Computed values

r²SCAN run on tetragonal Zr₄PdSb (space group I422) finished: calculated density = 7.63 g cm⁻³, energy above the lowest-energy combination of other phases = 76 meV atom⁻¹, atomisation energy per atom = 5.46 eV per atom, total DOS at the Fermi energy = 1.18 per eV per atom